DFT results

SevenNet-0 (machine-learned potential) predicts that rhombohedral Ba2PtCu (R3m, No. 160) has an elastic tensor component C11 of 43.36 GPa, an elastic tensor component C12 of 25.19 GPa, an elastic tensor component C13 of -0.04 GPa, an elastic tensor component C33 of -0.11 GPa and an elastic tensor component C44 of -0.04 GPa.
PET-OMat-S (machine-learned potential) predicts that trigonal MgPd3Ni2 (P-3m1, No. 164) has an elastic tensor component C11 of 244.8 GPa, an elastic tensor component C12 of 116.0 GPa, an elastic tensor component C13 of 78.83 GPa, an elastic tensor component C33 of 264.8 GPa and an elastic tensor component C44 of 29.80 GPa.
GGA-PBEsol predicts that Ti4Cu (I4/m) (remark: doubtful: the cell is unstable against strain in DFT) has an elastic tensor component C11 of 88.57 GPa, an elastic tensor component C12 of 176.4 GPa, an elastic tensor component C13 of 102.4 GPa, an elastic tensor component C33 of 184.3 GPa and an elastic tensor component C44 of 55.66 GPa.
GGA-PBEsol gives tetragonal CaLi2InS4 (I-42m, No. 121) (remark: doubtful: the cell is unstable against strain in DFT) an elastic tensor component C11 of 0.28 GPa, an elastic tensor component C12 of 93.71 GPa, an elastic tensor component C13 of 28.19 GPa, an elastic tensor component C33 of 54.46 GPa and an elastic tensor component C44 of 9.96 GPa.
PET-MAD-S 1.6 (machine-learned potential) predicts that cubic ScLaCuGa (F-43m, No. 216) has an elastic tensor component C11 of 77.40 GPa, an elastic tensor component C12 of 52.38 GPa and an elastic tensor component C44 of -30.70 GPa.
r²SCAN gives rhombohedral La2VNiO6 (R-3, No. 148) (remark: not the ground state) an elastic tensor component C11 of 287.2 GPa, an elastic tensor component C12 of 152.9 GPa, an elastic tensor component C13 of 119.4 GPa, an elastic tensor component C33 of 284.6 GPa, an elastic tensor component C44 of -10.47 GPa and a maximum site-projected spin moment of 1.640 Bohr magnetons.
GGA-PBEsol gives tetragonal ScPt2 (I4/mmm, No. 139) (remark: doubtful: the cell is unstable against strain in DFT) an elastic tensor component C11 of 131.2 GPa, an elastic tensor component C12 of 226.3 GPa, an elastic tensor component C13 of 158.4 GPa, an elastic tensor component C33 of 238.4 GPa and an elastic tensor component C44 of 61.34 GPa.
PET-OMat-S (machine-learned potential) predicts that YAu2As2 (P-3m1) has an elastic tensor component C11 of 127.8 GPa, an elastic tensor component C12 of 76.08 GPa, an elastic tensor component C13 of 59.62 GPa, an elastic tensor component C33 of 100.7 GPa and an elastic tensor component C44 of -1.67 GPa.
PET-OMat-S (machine-learned potential) predicts that trigonal PbHgSnS3 (P3m1, No. 156) has an elastic tensor component C11 of 42.87 GPa, an elastic tensor component C12 of 55.84 GPa, an elastic tensor component C13 of 24.37 GPa, an elastic tensor component C33 of 43.58 GPa and an elastic tensor component C44 of -25.94 GPa.
PET-OMAD-S (machine-learned potential) predicts that tetragonal Mo2CuAl (I4/mmm, No. 139) (remark: doubtful: the cell is unstable against strain in DFT) has an elastic tensor component C11 of 228.1 GPa, an elastic tensor component C12 of 289.5 GPa, an elastic tensor component C13 of 115.1 GPa, an elastic tensor component C33 of 293.5 GPa and an elastic tensor component C44 of 108.6 GPa.
PET-OMat-S (machine-learned potential) gives trigonal Cu3AuSn2 (P-3m1, No. 164) (remark: doubtful: the cell is unstable against strain in DFT) an elastic tensor component C11 of 93.36 GPa, an elastic tensor component C12 of 99.03 GPa, an elastic tensor component C13 of 76.83 GPa, an elastic tensor component C33 of 127.2 GPa and an elastic tensor component C44 of -12.25 GPa.
SevenNet-l3i5 (machine-learned potential) predicts that tetragonal Ti2WRh3 (P4/mmm, No. 123) has an elastic tensor component C11 of 279.1 GPa, an elastic tensor component C12 of 188.0 GPa, an elastic tensor component C13 of 189.9 GPa, an elastic tensor component C33 of 300.5 GPa and an elastic tensor component C44 of -19.58 GPa.